Computed values

r²SCAN predicts that tetragonal Ir₃MnP₄Y₂ [#115] has a shortest Ir–P bond length of 2.33 Å, a shortest Mn–P bond length of 2.45 Å and a shortest Y–P bond length of 3.08 Å.

r²SCAN predicts that NbNi14Si [P4/mmm] has a d_NN(Ni–Ni) of 2.44 Å, a shortest Ni–Si bond length of 2.48 Å and a shortest Nb–Ni bond length of 2.49 Å.

r2SCAN+U gives triclinic CCl₁₂Ti₆ [#1] a shortest Ti–C bond length of 2.11 Å and a shortest Ti–Cl bond length of 2.37 Å.

r²SCAN predicts that monoclinic Ga₂GePt₃ [#11] has a shortest Pt–Ge bond length of 2.46 Å and a shortest Pt–Ga bond length of 2.50 Å.

r²SCAN gives orthorhombic Al₅Ca₂Cu₅ [#47] a d_NN(Cu–Cu) of 2.51 Å, a shortest Cu–Al bond length of 2.54 Å and a shortest Ca–Cu bond length of 3.02 Å.

r²SCAN gives monoclinic F₈Hg₃Tl₂ [#12] a shortest Hg–F bond length of 2.28 Å and a shortest Tl–F bond length of 2.64 Å.

r²SCAN gives tetragonal AgGa₂LiSe₄ [#82] a shortest Ga–Se bond length of 2.42 Å, a shortest Li–Se bond length of 2.56 Å and a shortest Ag–Se bond length of 2.65 Å.

r²SCAN gives hexagonal Al₃Ga₂SnSr₅ [#187] a shortest Ga–Al bond length of 2.68 Å, a shortest Sr–Ga bond length of 3.30 Å and a shortest Sr–Sn bond length of 3.33 Å.

r²SCAN predicts that orthorhombic CrPd₂Si₃ [#26] has a shortest Pd–Si bond length of 2.39 Å and a shortest Cr–Si bond length of 2.40 Å.

r2SCAN+rVV10 predicts that Ba2LuInS5 [Cmc21] has a shortest In–S bond length of 2.40 Å, a shortest Lu–S bond length of 2.57 Å and a shortest Ba–S bond length of 3.13 Å.

r²SCAN gives orthorhombic As₃Ni₂Ti₄ [#38] a shortest Ni–As bond length of 2.39 Å and a shortest Ti–As bond length of 2.50 Å.

r2SCAN+rVV10 predicts that orthorhombic KBr·H₂O [#51] has a shortest O–H bond length of 0.98 Å, a shortest H–Br bond length of 2.36 Å and a shortest K–O bond length of 2.73 Å.